Calculated properties

CsRbHCl (space group R3m), under biaxial strain of +0.8% in the (0001) plane
functional: LC-ωPBE
lowest ω_opt(Γ) (< 0 if imaginary): 48.54 1/cm